Calculated properties

Crystal & Symmetry & Case & Method & Remark & γ$_{surf}$ [J m-2] \\
\hline
SrIrSi & P4/nmm, #129 & (100) surface, film thickness 6.1 Å & HSEsol & doubtful: it includes the strain energy of another functional's geometry & 1.26 \\
Rb$_{5}$H$_{3}$Cl$_{2}$ & C2/m, #12 & (010) surface, film thickness 4.3 Å & DFT (r2SCAN) & doubtful: the cells may differ in a second way, such as a distortion that only some of them made, so their differences needn't come from the stated change & 0.18 \\